PET-OMat-S (machine-learned potential) predicts that ordered Cd0.4Zn0.6S0.6Se0.4 [R3m, no. 160] (remark: without LO-TO splitting) has a highest Γ-point phonon frequency of 315 cm-1.
PBEsol predicts that In3P2As [I4/mmm] (remark: without LO-TO splitting) has a highest Γ-point phonon frequency of 244 cm-1.
PET-OMat-S (machine-learned potential) gives MoGeSi [I4mm, no. 107] (remark: without LO-TO splitting) a highest Γ-point phonon frequency of 336 cm-1.
PET-MAD-S 1.6+D3(BJ) (machine-learned potential) gives BiSb3Te6 [Pm, no. 6] (remark: without LO-TO splitting) a highest Γ-point phonon frequency of 175 cm-1.
PBEsol predicts that FeCo2Pt3 [P4/mmm, no. 123] (remark: without LO-TO splitting) has a highest Γ-point phonon frequency of 263 cm-1.
PBE gives ordered In0.4Ga0.4Al0.2As [R3m, no. 160] (remark: without LO-TO splitting) a highest Γ-point phonon frequency of 351 cm-1.
PET-OMat-S (machine-learned potential) predicts that GaAlNP [P3m1, no. 156] (remark: without LO-TO splitting) has a highest Γ-point phonon frequency of 519 cm-1.
PET-MAD-S 1.6 (machine-learned potential) gives ordered AlP0.25As0.5Sb0.25 [P3m1, no. 156] (remark: without LO-TO splitting) a highest Γ-point phonon frequency of 423 cm-1.
MACE-MPA-0 (machine-learned potential) predicts that RuNiSi4 [P4/mmm, no. 123] (remark: doubtful: it relaxed to a cell whose proportions differ from the given one's by over 8%; without LO-TO splitting) has a highest Γ-point phonon frequency of 394 cm-1.
PBEsol predicts that PbSnSTe [R3m] (remark: without LO-TO splitting) has a highest Γ-point phonon frequency of 162 cm-1.
PBEsol predicts that Pd4Ni2Si3 [Amm2, no. 38] (remark: without LO-TO splitting) has a highest Γ-point phonon frequency of 388 cm-1.
MACE-MPA-0 (machine-learned potential) predicts that GaAl2N2As [P2_1, no. 4] (remark: without LO-TO splitting) has a highest Γ-point phonon frequency of 576 cm-1.
optB88-vdW predicts that SnBiSbTe4 [R3m, no. 160] (remark: without LO-TO splitting) has a highest Γ-point phonon frequency of 151 cm-1.
PBE gives Li4CdP2 [R-3m, no. 166] (remark: without LO-TO splitting) a highest Γ-point phonon frequency of 404 cm-1.
PET-OMat-S (machine-learned potential) predicts that LuLa [P-6m2, no. 187] (remark: without LO-TO splitting) has a highest Γ-point phonon frequency of 74 cm-1.
PBEsol gives In2GaSb3 [Imm2] (remark: without LO-TO splitting) a highest Γ-point phonon frequency of 208 cm-1.